DFT results

An added Co atom in NiSi2 [Fm-3m] (having taken the site of one Ni, which it pushed off) was studied in r²SCAN, where its q_Bader(Co) equals -1.03 e, its magnetic moment on the Co atom equals 0 μ_B, its V_rel equals 2.9 Å3 and its d_min(Co-Si) equals 2.26 Å.
Within r2SCAN on r2SCAN+rVV10 geometries, a surface Co atom (bonded to 7 Si, and to Mo of the adsorbate; 0.8 Å below the adsorbate-free surface's top heavy atom) beside intact adsorbed MoOCl4 on bare CoSi2(111), ending in a Si-Co-Si trilayer (coverage 0.91 per nm²) (remark: partly dissociated, with a bond stretched by over 18%; at best metastable, as a reacted form is lower) is found to have an initial-state Bader charge of Co (no core hole) of -1.24 e and a Bader atomic charge q(Co) in the core-hole final state, hole charge counted of -0.92 e.
Co diffusing by the vacancy mechanism in AlSc [Pm-3m, #221] (Sc-site substitutional–vacancy pair, vacancy also on the Sc site) was studied in r²SCAN, where its net Bader charge of the Co atom in the transition state equals -1.62 e, its μ(Co) at the transition state equals 1.47 μ_B, its transition-state relaxation volume equals -16.0 Å3, its minimum Co-Al distance at the transition state equals 2.41 Å and its minimum Co-Sc distance at the transition state equals 2.89 Å.
Within r2SCAN on r2SCAN+rVV10 geometries, a surface Co atom (bonded to 9 Co, and to Cl of the adsorbate; 0.1 Å above the adsorbate-free surface's top heavy atom; one of 2 alike) beside the adsorbed product of the step BCl3 → BCl2* + Cl* on bare Co(0001) (coverage 1.19 per nm²) (remark: the product may have lower forms) is found to have an initial-state Bader charge of Co (no core hole) of 0.11 e, a Bader atomic charge q(Co) in the core-hole final state, hole charge counted of -0.01 e, a Co atomic spin moment (ground state) of 1.84 μ_B and a local spin moment m_s(Co) with the core hole present of 0.52 μ_B.